Compound, Space group, Theory, Hole mass (harmonic mean over directions) [m_e]
CaCdC2O6, No. 148, GGA-PBE, 2.148
Sr3As4, No. 43, r²SCAN, 1.067